Simulation summary

Q: What does r²SCAN give for La₂O₂Se (lanthanum oxyselenide) in P3̄m1?
A: The computed electronic band gap is 2.76 eV.